First-principles data

Cs2 Se3 Si1 (C2/m) / DFT-PBEsol / mean surface energy of the equilibrium shape: 0.13 J/m² / share of the equilibrium shape on its main form of face: 48 % / flatness of the equilibrium shape: 1.23 / elongation of the equilibrium shape: 1.38 / sphericity of the equilibrium shape: 0.87 / formation energy of a 5 nm particle: -0.965 eV per atom